α-Al2O3 (space group R-3c), Mg on Al's site next to interstitial Cu, charge +1, spin 1/2, about C1 symmetry, nucleus: Al with 6 O at 1.82 to 1.98 Å and 1 Cu at 2.26 Å, 2.26 Å from the atom with the most spin; r²SCAN on HSE06 geometries (remark: the isotropic part lacks core polarization); a_iso(²⁷Al): -5.30 MHz; ²⁷Al anisotropic hyperfine constant b (A∥ = a + 2b): 0.83 MHz
w-aluminum nitride, missing nitrogen atom paired with lithium on the aluminum site (v_N–Li_Al), charge +2, spin 1/2, about Cs symmetry, nucleus: Al with 4 N at 1.86 to 1.90 Å, 1.9 Å from the atom with the most spin, mean of 2 alike; r²SCAN on HSE06 geometries (remark: the isotropic part lacks core polarization); a_iso(²⁷Al): -23.8 MHz; ²⁷Al anisotropic hyperfine constant b (A∥ = a + 2b): 0.72 MHz